DFT results

According to r²SCAN+rVV10, Zn2SbB3O9 in P-3c1 has a crystallographic density D_x of 4.92 g cm⁻³, a decomposition energy (negative if stable) of 64 meV per atom and a cohesive energy E_c of 5.45 eV per atom.